DFT results

| Crystal | Space group | Method | Calculated band-gap energy [eV] |
|---|---|---|---|
| C₂₀H₂₀N₂O₈ | P-1, no. 2 | HSE06 hybrid DFT | 4.57 |
| Li2AlRhO4 | C2/m | HSE06 hybrid DFT | 3.68 |
| magnesium zinc chromium oxide (Mg₁₄ZnCrO₁₆) | Pmmm, no. 47 | HSE06 hybrid DFT | 2.19 |
| rubidium beryllium antimonide (Rb₄BeSb₂) | R-3m, no. 166 | HSE06 hybrid DFT | 1.59 |
| Ti3TeCl7 | P3m1 | r2SCAN+U+rVV10 | 1.23 |
| Sn₂IF₃ | C222₁, no. 20 | r2SCAN meta-GGA | 2.85 |
| C6H4AgNO2 | P21/c | HSE06 hybrid DFT | 3.66 |
| sodium lithium gallium arsenide (Na₂LiGaAs₂) | Cmce, no. 64 | HSE06 hybrid DFT | 1.50 |